* low-density a-InGaZnO4 (ρ = 4.75 g/cm³), Ga atom (bonded to 4 O; 3.55 Å from the defect) at an O vacancy holding one H (charge -1; as H on metal; the missing O was bonded to 2 In and 1 Ga; nearest metals Ga at 1.7 Å, In at 2.6 Å, Ga at 3.2 Å, Zn at 3.3 Å and In at 3.5 Å): r²SCAN (remark: not checked against measurements; a learned potential made the glass; it may ionize in a larger cell; metals trap two of the electrons, and in HSE06 such forms are almost never as stable as charge +1; without the cell's charged background, about 0.2 eV higher per unit of positive charge; with the core hole its sign may differ) initial-state contribution to the Ga 1s binding energy shift from the average over Ga atoms in the defect-free film -0.35 eV, initial-state contribution to the Ga 1s binding energy shift, referenced to the same atom with no defect present -0.72 eV
* amorphous In-Ga oxide (In:Ga = 1:1), Ga atom (bonded to 4 O; 2.88 Å from the defect) at an O vacancy holding one H (charge -1; as H on metal; the missing O was bonded to 1 In and 2 Ga; nearest metals In at 1.5 Å, Ga at 1.7 Å, Ga at 2.7 Å, Ga at 3.5 Å and In at 3.7 Å): r²SCAN (remark: not checked against measurements; a learned potential made the glass; metals trap two of the electrons, and in HSE06 such forms are almost never as stable as charge +1; without the cell's charged background, about 0.2 eV higher per unit of positive charge; with the core hole its sign may differ) initial-state contribution to the Ga 1s binding energy shift from the average over Ga atoms in the defect-free film 0.10 eV, initial-state contribution to the Ga 1s binding energy shift, referenced to the same atom with no defect present -0.04 eV
* In-Ga-Zn oxide (amorphous, 3:2:1 metal atomic ratio), Ga atom (bonded to 5 O; 3.50 Å from the defect) at an O vacancy (charge 0; the missing O was bonded to 2 In and 2 Ga; nearest metals In at 1.9 Å, Ga at 2.2 Å, In at 2.3 Å, Ga at 2.4 Å and In at 2.9 Å): r²SCAN (remark: not checked against measurements; a learned potential made the glass; with the core hole its sign may differ) initial-state contribution to the Ga 1s binding energy shift from the average over Ga atoms in the defect-free film -0.24 eV, initial-state contribution to the Ga 1s binding energy shift, referenced to the same atom with no defect present -0.07 eV
* In-Ga-Zn oxide (amorphous, 1:3:2 metal atomic ratio), Ga atom (bonded to 5 O; 3.48 Å from the defect) at interstitial H (charge -1; as a hydroxyl; nearest metals Zn at 2.4 Å, In at 2.7 Å, In at 2.8 Å, Ga at 2.8 Å and Ga at 3.0 Å): r²SCAN (remark: not checked against measurements; a learned potential made the glass; it may ionize in a larger cell; metals trap two of the electrons, and in HSE06 such forms are almost never as stable as charge +1; without the cell's charged background, about 0.2 eV higher per unit of positive charge; with the core hole its sign may differ) initial-state contribution to the Ga 1s binding energy shift from the average over Ga atoms in the defect-free film -0.07 eV, initial-state contribution to the Ga 1s binding energy shift, referenced to the same atom with no defect present 0.00 eV
* In-Ga-Zn oxide (amorphous, 1:4:1 metal atomic ratio), Ga atom (bonded to 4 O; 3.28 Å from the defect) at an O vacancy (charge 0; the missing O was bonded to 1 In and 2 Ga; nearest metals In at 1.1 Å, Ga at 1.5 Å, Ga at 3.2 Å, Ga at 3.3 Å and Ga at 3.4 Å): r²SCAN (remark: not checked against measurements; a learned potential made the glass; includes a lasting rearrangement of the glass; with the core hole its sign may differ) initial-state contribution to the Ga 1s binding energy shift from the average over Ga atoms in the defect-free film 0.14 eV, initial-state contribution to the Ga 1s binding energy shift, referenced to the same atom with no defect present -0.15 eV
* amorphous Ga2O3, Ga atom (bonded to 4 O; to 5 O without the defect; 3.69 Å from the defect) at an O vacancy (charge +2; the missing O was bonded to 3 Ga; nearest metals Ga at 2.4 Å, Ga at 2.4 Å, Ga at 3.0 Å, Ga at 3.2 Å and Ga at 3.5 Å): r²SCAN (remark: not checked against measurements; a learned potential made the glass; includes a lasting rearrangement of the glass; without the cell's charged background, about 0.2 eV higher per unit of positive charge; with the core hole its sign may differ) initial-state contribution to the Ga 1s binding energy shift from the average over Ga atoms in the defect-free film 0.17 eV, initial-state contribution to the Ga 1s binding energy shift, referenced to the same atom with no defect present 0.08 eV
* In-Ga-Zn oxide (amorphous, 4:1:1 metal atomic ratio), Ga atom (neighbours O at 1.87, 1.92, 1.93, 1.93 and 2.00 Å; nearest metal In at 2.96 Å), defect-free, melt-quenched sample 3: r²SCAN (remark: not checked against measurements; a learned potential made the glass) initial-state contribution to the Ga 1s binding energy shift from the average over Ga atoms in the defect-free film -0.08 eV
* In-Ga-Zn oxide (amorphous, 1:3:6 metal atomic ratio), Ga atom (bonded to 4 O; 2.53 Å from the defect) at interstitial H (charge -1; as H on metal; nearest metals Ga at 1.6 Å, Zn at 1.9 Å, Ga at 2.5 Å, Zn at 3.2 Å and Zn at 3.5 Å): r²SCAN (remark: not checked against measurements; a learned potential made the glass; usually not the lowest form at this charge; without the cell's charged background, about 0.2 eV higher per unit of positive charge; with the core hole its sign may differ) initial-state contribution to the Ga 1s binding energy shift from the average over Ga atoms in the defect-free film -0.21 eV, initial-state contribution to the Ga 1s binding energy shift, referenced to the same atom with no defect present -0.20 eV
* amorphous Ga-Zn oxide (Ga:Zn = 5:1), Ga atom (bonded to 5 O; 2.56 Å from the defect) at interstitial H (charge +1; as a hydroxyl; nearest metals Ga at 2.5 Å, Ga at 2.5 Å, Zn at 2.5 Å, Zn at 2.5 Å and Ga at 2.6 Å): r²SCAN (remark: not checked against measurements; a learned potential made the glass; includes a lasting rearrangement of the glass; without the cell's charged background, about 0.2 eV higher per unit of positive charge; with the core hole its sign may differ) initial-state contribution to the Ga 1s binding energy shift from the average over Ga atoms in the defect-free film 0.13 eV, initial-state contribution to the Ga 1s binding energy shift, referenced to the same atom with no defect present 0.18 eV
* non-crystalline Ga-Zn oxide of metal composition Ga:Zn = 2:1, Ga atom (neighbours O at 1.82, 1.85, 1.86 and 1.86 Å; nearest metal Zn at 2.93 Å), defect-free, melt-quenched sample 1: r²SCAN (remark: not checked against measurements; a learned potential made the glass) initial-state contribution to the Ga 1s binding energy shift from the average over Ga atoms in the defect-free film -0.50 eV
* In-Ga-Zn oxide (amorphous, 2:2:1 metal atomic ratio), Ga atom (neighbours O at 1.86, 1.87 and 1.88 Å; H at 1.57 Å; nearest metal Zn at 3.14 Å; 1.57 Å from the defect) at interstitial H (charge -1; as H on metal; nearest metals Ga at 1.6 Å, Ga at 2.4 Å, Zn at 2.5 Å, Zn at 3.0 Å and In at 3.5 Å): r²SCAN (remark: not checked against measurements; a learned potential made the glass; usually not the lowest form at this charge; includes a lasting rearrangement of the glass; without the cell's charged background, about 0.2 eV higher per unit of positive charge; with the core hole its sign may differ) initial-state contribution to the Ga 1s binding energy shift from the average over Ga atoms in the defect-free film 0.46 eV, initial-state contribution to the Ga 1s binding energy shift, referenced to the same atom with no defect present 0.12 eV
* amorphous In-Ga-Zn oxide (In:Ga:Zn = 2:3:1), Ga atom (bonded to 4 O; 3.59 Å from the defect) at an O vacancy (charge 0; the missing O was bonded to 1 In and 2 Ga; nearest metals Ga at 1.5 Å, Ga at 1.5 Å, In at 2.3 Å, Ga at 2.7 Å and Ga at 3.5 Å): r²SCAN (remark: not checked against measurements; a learned potential made the glass; with the core hole its sign may differ) initial-state contribution to the Ga 1s binding energy shift from the average over Ga atoms in the defect-free film 0.05 eV, initial-state contribution to the Ga 1s binding energy shift, referenced to the same atom with no defect present 0.04 eV
* amorphous In-Ga-Zn oxide (In:Ga:Zn = 1:2:1), Ga atom (bonded to 4 O; 2.43 Å from the defect) at interstitial H (charge -1; as H on metal; nearest metals Ga at 1.6 Å, Ga at 2.4 Å, Ga at 2.7 Å, Ga at 2.8 Å and Zn at 3.4 Å): r²SCAN (remark: not checked against measurements; a learned potential made the glass; usually not the lowest form at this charge; without the cell's charged background, about 0.2 eV higher per unit of positive charge; with the core hole its sign may differ) initial-state contribution to the Ga 1s binding energy shift from the average over Ga atoms in the defect-free film 0.12 eV, initial-state contribution to the Ga 1s binding energy shift, referenced to the same atom with no defect present -0.04 eV
* non-crystalline In-Ga oxide of metal composition In:Ga = 1:5, Ga atom (bonded to 4 O; to 6 O without the defect; 2.00 Å from the defect) at an O vacancy (charge +2; the missing O was bonded to 2 In and 2 Ga; nearest metals Ga at 2.0 Å, In at 2.4 Å, In at 3.0 Å, Ga at 3.1 Å and In at 3.3 Å): r²SCAN (remark: not checked against measurements; a learned potential made the glass; includes a lasting rearrangement of the glass; without the cell's charged background, about 0.2 eV higher per unit of positive charge; with the core hole its sign may differ) initial-state contribution to the Ga 1s binding energy shift from the average over Ga atoms in the defect-free film 0.15 eV, initial-state contribution to the Ga 1s binding energy shift, referenced to the same atom with no defect present 0.37 eV
* non-crystalline In-Ga oxide of metal composition In:Ga = 2:1, Ga atom (bonded to 5 O; 3.77 Å from the defect) at interstitial H (charge -1; as H on metal; nearest metals Ga at 1.8 Å, In at 1.8 Å, In at 2.9 Å, Ga at 3.0 Å and Ga at 3.3 Å): r²SCAN (remark: not checked against measurements; a learned potential made the glass; usually not the lowest form at this charge; without the cell's charged background, about 0.2 eV higher per unit of positive charge; with the core hole its sign may differ) initial-state contribution to the Ga 1s binding energy shift from the average over Ga atoms in the defect-free film -0.12 eV, initial-state contribution to the Ga 1s binding energy shift, referenced to the same atom with no defect present 0.03 eV
* non-crystalline In-Ga oxide of metal composition In:Ga = 1:2, Ga atom (bonded to 5 O; to 6 O without the defect; 2.47 Å from the defect) at an O vacancy (charge 0; the missing O was bonded to 2 In and 2 Ga; nearest metals Ga at 1.5 Å, In at 1.9 Å, In at 2.3 Å, Ga at 2.5 Å and Ga at 3.4 Å): r²SCAN (remark: not checked against measurements; a learned potential made the glass; with the core hole its sign may differ) initial-state contribution to the Ga 1s binding energy shift from the average over Ga atoms in the defect-free film -0.24 eV, initial-state contribution to the Ga 1s binding energy shift, referenced to the same atom with no defect present 0.16 eV
* non-crystalline In-Ga oxide of metal composition In:Ga = 3:1, Ga atom (bonded to 4 O; 3.62 Å from the defect) at interstitial H (charge -1; as a hydroxyl; nearest metals In at 2.4 Å, In at 2.5 Å, In at 2.6 Å, Ga at 2.9 Å and In at 2.9 Å): r²SCAN (remark: not checked against measurements; a learned potential made the glass; it may ionize in a larger cell; metals trap two of the electrons, and in HSE06 such forms are almost never as stable as charge +1; without the cell's charged background, about 0.2 eV higher per unit of positive charge; with the core hole its sign may differ) initial-state contribution to the Ga 1s binding energy shift from the average over Ga atoms in the defect-free film 0.10 eV, initial-state contribution to the Ga 1s binding energy shift, referenced to the same atom with no defect present 0.04 eV
* In-Ga-Zn oxide (amorphous, 1:1:2 metal atomic ratio), Ga atom (bonded to 4 O; 2.60 Å from the defect) at interstitial H (charge +1; as a hydroxyl; nearest metals Ga at 2.4 Å, Ga at 2.6 Å, In at 2.8 Å, Zn at 3.1 Å and In at 3.3 Å): r²SCAN (remark: not checked against measurements; a learned potential made the glass; without the cell's charged background, about 0.2 eV higher per unit of positive charge; with the core hole its sign may differ) initial-state contribution to the Ga 1s binding energy shift from the average over Ga atoms in the defect-free film -0.20 eV, initial-state contribution to the Ga 1s binding energy shift, referenced to the same atom with no defect present 0.09 eV
* amorphous In-Ga-Zn oxide (In:Ga:Zn = 4:2:3), Ga atom (bonded to 4 O; 3.08 Å from the defect) at interstitial H (charge +1; as a hydroxyl; nearest metals Zn at 2.3 Å, Zn at 2.4 Å, In at 2.7 Å, In at 2.8 Å and Ga at 2.9 Å): r²SCAN (remark: not checked against measurements; a learned potential made the glass; the structure isn't a minimum in HSE06; includes a lasting rearrangement of the glass; without the cell's charged background, about 0.2 eV higher per unit of positive charge; with the core hole its sign may differ) initial-state contribution to the Ga 1s binding energy shift from the average over Ga atoms in the defect-free film 0.32 eV, initial-state contribution to the Ga 1s binding energy shift, referenced to the same atom with no defect present 0.28 eV